DFT results

According to RPA, on RPBE's structures, the (0001) surface of Sr2IrSi (R3m) has an adsorption energy of CO in the RPA of -0.51 eV. At the r2SCAN level, ordered Ge0.3125Si0.6875 (P1) shows a bulk modulus of 89 GPa. According to r2SCAN, the (0 0 1) face of Hf2ThN4 (Pnma) has an ionization energy of 4.28 eV. At the r2SCAN level, ReAl31O48 (R3) (remark: the magnetic order is undecided) shows a net moment of 0.03 μB/atom.